Gd3InO6 (space group Ia-3) by r²SCAN+rVV10 -> lowest optical vibration 82 cm⁻¹
Ba5V3O13 (space group P63/m) by r2SCAN -> lowest optical vibration 44 cm⁻¹